DFT results

Formula; Method; Remark; Result
Cmcm CrB(010) on P41212 TeO2(101); r2SCAN+rVV10; -; "shortest interatomic distance across the interface 1.60 Å; interface dipole -0.35 eV"
cubic Rh (110)/monoclinic ZnAs2 (100) interface; r2SCAN+rVV10; this method failed a lab check: work of separation; work of separation 3.17 J/m2
tetragonal Cu2HgSiTe4 (001)/rhombohedral NaYS2 (10-14) stack; r2SCAN+rVV10 with HSE06 band edges; -; "VBM of the film relative to the substrate 1.60 eV; CBM of the film relative to the substrate -0.89 eV"
Ni3Si contact to Si (111), with P segregated at the interface; r2SCAN with HSE06 band edges; this method failed its lab check; "ΦBn 0.46 eV; ΦBp 0.66 eV"